First-principles data

tetragonal ZnHgSiSe2S2 (P-4) (+3% (110) biaxial strain) was studied in mBJ, where its electron effective mass equals 0.30 electron masses. LiBiO3 (R-3c) was studied in revTPSS, where its electron effective mass equals 0.49 electron masses. Within PBEsol, orthorhombic AlGaO3 (Pmn21) (+1% (001) biaxial strain) is found to have an electron effective mass of 0.39 electron masses. rhombohedral In5Cl9 (R-3c) (external pressure of 3 GPa) was studied in vdW-DF2, where its electron effective mass equals 0.59 electron masses. trigonal Sc5BN6 (P3m1) was studied in PBEsol, where its electron effective mass equals 0.41 electron masses. trigonal ordered InSe0.5S0.5 (P-3m1) was studied in GLLB-SC, where its electron effective mass equals 0.14 electron masses. Within PBEsol, InAlO3 (P63/mmc) (at 3 GPa) is found to have an electron effective mass of 0.27 electron masses. Within PBEsol, triclinic Li4TeO5 (P-1) (-4.5% (010) biaxial strain, out-of-plane dimension fixed) is found to have an electron effective mass of 0.74 electron masses. Within PBEsol, monoclinic VNb2TaO10 (Pm) (uniaxial [010] strain of +2%, laterally clamped) is found to have an electron effective mass of 1.89 electron masses. monoclinic ordered Al0.25In0.75N (Cm) was studied in r2SCAN, where its electron effective mass equals 0.10 electron masses. spinel nickel orthogermanate (+0.75% (001) biaxial strain) was studied in r2SCAN (remark: doubtful), where its electron effective mass equals 0.35 electron masses. Within revPBE, rhombohedral Sc3LuO6 (R3) is found to have an electron effective mass of 1.97 electron masses. Within revTPSS, hexagonal In2BeP2S (P-6m2) (remark: doubtful: the gap is so narrow that the bands may be inverted) is found to have an electron effective mass of 0.36 electron masses. cubic BZO (Pm-3m) (ε_[110] = -1.6%, uniaxial) was studied in vdW-DF-cx, where its electron effective mass equals 0.47 electron masses. Ti3N2O3 (Cmc21) was studied in LDA, where its electron effective mass equals 1.22 electron masses. tetragonal ordered Sn0.1Si0.4Ge0.5 (I-4m2) (-1.5% (001) biaxial strain) was studied in PBE (remark: doubtful), where its electron effective mass equals 0.27 electron masses. Within PBE, Cd2Zn4S3Te3 (Cm) (+3% biaxial strain in the (001) plane) is found to have an electron effective mass of 0.09 electron masses. Within PBEsol, W3MoO12 (P4/mmm) (remark: doubtful: the gap is so narrow that the bands may be inverted) is found to have an electron effective mass of 0.21 electron masses. Within PBE, a sheet of In3GaSe3S (+2.4% biaxial strain in its plane) is found to have an electron effective mass of 0.17 electron masses. LiAlO2 (P41212) (-1.6% biaxial strain in the (001) plane) was studied in r2SCAN, where its electron effective mass equals 0.49 electron masses. trigonal ordered In0.5Ga0.25Al0.25N (P3m1) (-1% (0001) biaxial strain) was studied in PBEsol, where its electron effective mass equals 0.09 electron masses. monoclinic ZnGe3O7 (C2) was studied in vdW-DF-cx, where its electron effective mass equals 0.26 electron masses. orthorhombic ZrAg2CaTe4 (Cmm2) was studied in PBE, where its electron effective mass equals 0.51 electron masses. tetragonal SnHfGe2O8 (I-4) was studied in AM05, where its electron effective mass equals 0.25 electron masses.